Calculated properties

Formula	System	Method	Remark	O 1s binding energy relative to the average for oxygen in the defect-free film [eV]
amorphous InGaZnO4 (cooled at 3 K/ps)	O atom (of a hydroxyl; neighbours Ga at 2.00 Å (which has 5 O), In at 2.17 Å (6 O); H at 0.987 Å; 0.99 Å from the defect) at interstitial H (charge -1; as a hydroxyl; nearest metals Ga at 2.4 Å, In at 2.5 Å, In at 2.8 Å, In at 3.2 Å and Zn at 3.3 Å)	r2SCAN ΔSCF	a learned potential made the glass; it may ionize in a larger cell; metals trap two of the electrons, and in HSE06 such forms are almost never as stable as charge +1; includes a lasting rearrangement of the glass; without the cell's charged background, about 0.2 eV higher per unit of positive charge	0.77